Simulation summary

HfS₂(P-3m1):Br_S 5.56%, 1.7×10²¹ cm⁻³, bulk layered crystal, periodic array of neutral dopants, at the undoped r2SCAN+rVV10 lattice, no spin-orbit coupling
functional: LAK on r2SCAN+rVV10 geometries
remark: the same calculation in HSE06 missed its lab check
optical effective mass of the electrons: 0.791 m_e
unscreened plasma energy: 1.70 eV

P-4m2 Si₃Ge with 3.8×10²⁰ Te atoms/cm³ occupying 3.12% of the Ge positions, ordered alloy, periodic array of neutral dopants, at the undoped r2SCAN lattice, no spin-orbit coupling
functional: HSE06 on r2SCAN geometries
remark: this method missed its lab check; the mass is rough, as the band is strongly mixed; the sampled k-points may miss some valleys
optical effective mass of the electrons: 0.440 m_e
unscreened plasma energy: 1.54 eV

MgZnO2 (Pmc21) with In on 6.25% of the Mg sites (1.3×10²¹ cm⁻³), ordered alloy, periodic array of neutral dopants, at the undoped r2SCAN lattice, no spin-orbit coupling
functional: r²SCAN
remark: the same calculation in HSE06 missed its lab check
optical effective mass of the electrons: 0.547 m_e
unscreened plasma energy: 1.83 eV

MgZnO₂(Pmc21):In_Mg 12.5%, 2.6×10²¹ cm⁻³, ordered alloy, periodic array of neutral dopants, at the undoped r2SCAN lattice, no spin-orbit coupling
functional: r²SCAN
remark: the same calculation in HSE06 missed its lab check; the mass is rough, as the band is strongly mixed
optical effective mass of the electrons: 0.671 m_e
unscreened plasma energy: 2.33 eV

ZnO (P63mc) with V on 6.25% of the Zn sites (2.6×10²¹ cm⁻³), periodic array of neutral dopants, at the undoped r2SCAN lattice, no spin-orbit coupling
functional: r²SCAN
remark: the same calculation in HSE06 missed its lab check
optical effective mass of the electrons: 0.647 m_e
unscreened plasma energy: 2.37 eV

HfS₂(P-3m1):Ta_Hf 11.1%, 1.7×10²¹ cm⁻³, bulk layered crystal, periodic array of neutral dopants, at the undoped r2SCAN+rVV10 lattice, no spin-orbit coupling
functional: r2SCAN on r2SCAN+rVV10 geometries
remark: the same calculation in HSE06 missed its lab check; the mass is rough, as the band is strongly mixed
optical effective mass of the electrons: 0.757 m_e
unscreened plasma energy: 1.74 eV

Si_In-substituted γ-InSe (R3m) at an Si fraction of 2% on the In site, 3.4×10²⁰ cm⁻³, bulk layered crystal, periodic array of neutral dopants, site beside 3 Se and 1 In (in its layer's lower half, along z), at the undoped r2SCAN+rVV10 lattice, site symmetry 3m, no spin-orbit coupling
functional: r2SCAN on r2SCAN+rVV10 geometries
remark: the same calculation in HSE06 missed its lab check; another form is close in energy, and other methods may prefer it; the sampled k-points may miss some valleys
optical effective mass of the electrons: 0.337 m_e
unscreened plasma energy: 1.18 eV